Simulation summary

Within r²SCAN+U, Cs2Co2PaO6 (P21/m) is found to have an effective density of states for holes at T = 300 K of 3e+20 per cm³, a separation of the two highest valence bands in the VBM spin channel of 0.04 eV and an energy offset to the valence-band maximum of the other spin channel of 0.29 eV.

Within r2SCAN, LaPt3Al2 (Cmcm, orthorhombic) is found to have an ε1 at 633 nm of -3.6 and an imaginary relative permittivity (2nk) at 633 nm of 17.

La2CoSnO6 (P21/c, monoclinic) was studied in r²SCAN+U shifted to the HSE06 gap, where its n(589 nm) nearly ⊥ ab equals 2.09, its n (λ = 589 nm, E at 9° to b) equals 2.11 and its index of refraction at 589 nm along a principal axis tilted 9° from a equals 2.11.

BaV2SbO8 (P-3) was studied in r²SCAN+U, where its Vzz(Ba) equals -7.28 ×10²¹ V/m², its quadrupole asymmetry parameter for barium equals 0.00, its unsigned quadrupole coupling constant (QCC) of Ba equals 41.6 MHz, its max. NQR freq. (Ba) equals 20.8 MHz, its Vzz(V) equals 1.29 ×10²¹ V/m² and its quadrupole asymmetry parameter for vanadium equals 0.00.

Y4Fe3C5 (C2/m) was studied in r2SCAN, where its ωp equals 1.14 eV, its r.m.s. Fermi speed equals 1.51 ×10⁵ m/s, its ρ0 × λ equals 63.0 ×10⁻¹⁶ Ω m², its ħω_p,min equals 0.83 eV, its highest plasma frequency ωp in any direction equals 1.33 eV and its resistivity–mean free path product along the best axis equals 50.6 ×10⁻¹⁶ Ω m².

Within r²SCAN+rVV10, In2Te5 (I4/m, tetragonal) is found to have an electron DOS mass mde of 0.74 m_e, an effective conduction band density of states (300 K) of 1.6e+19 per cm³, an energy of the next conduction band above the lowest one of 0.55 eV, a valence-band hole effective mass of 0.48 m_e, a density-of-states mass md* for holes of 2.0 m_e and an effective density of states for holes at T = 300 K of 7.1e+19 per cm³.

Within r²SCAN+rVV10, Rb2LiYSb2 (Ibam, orthorhombic) is found to have a nearest-neighbour bond length d(Y–Sb) of 3.01 Å, a nearest-neighbour bond length d(Li–Sb) of 3.03 Å and a nearest-neighbour bond length d(Rb–Sb) of 3.68 Å.

Within r2SCAN, VNi3Ga2 (P4/mmm, tetragonal) is found to have a formation energy per atom of -0.29 eV atom⁻¹.

Zr5P2Te4 (R-3m, rhombohedral) was studied in r²SCAN+rVV10 (remark: metallic, and in good metals electrons carry most of the heat), where its B/G equals 1.69, its longitudinal sound velocity equals 4.09 km/s, its sound velocity vT (shear mode) equals 2.36 km/s, its vm equals 2.62 km/s, its characteristic Debye temperature Θ equals 272 K and its lower limit of lattice thermal conductivity equals 0.60 W/(m·K).

MnNi6Zn5 (Cmmm) was studied in r2SCAN, where its resistivity × MFP, worst axis equals 30.4 ×10⁻¹⁶ Ω m².

TlCeI4 (C2/m, monoclinic) was studied in r²SCAN+rVV10, where its V/N equals 45.4 A^3/atom.

Within r2SCAN, Y2Co14Ga3 (R3m, rhombohedral) is found to have an average Bader charge of Y of 1.69 e, an average Bader charge of Co of -0.21 e and an average Bader charge of Ga of -0.17 e.

Within r2SCAN, Ba2AgWO6 (C2/m, monoclinic) is found to have a V/N of 14.6 A^3/atom.

Ba2GeS5 (Cm, monoclinic) was studied in HSE06, where its calculated direct band gap equals 2.60 eV and its calculated Eg^SOC equals 2.50 eV.

Within r²SCAN+U+rVV10, SrCo2Cl6 (C2/c) is found to have a TMF of 34 K, a ΘCW of -34 K, a bandwidth of the spin-wave dispersion of 5.8 meV and a speed of the fastest magnons of 2.9 km/s.

Ba2InSbTe5 (Cmc21, orthorhombic) was studied in r²SCAN+rVV10, where its shear modulus μ equals 17.6 GPa, its Young's modulus (Y) equals 45.0 GPa, its lateral contraction ratio ν equals 0.28, its density ρ equals 5.84 g/cm3, its hydrostatic bulk modulus equals 32.9 GPa and its universal anisotropy equals 0.54. Measurements on Ba2InSbTe5 (orthorhombic) find a density of 6 g/cm³ (153 K, calculated from X-ray cell).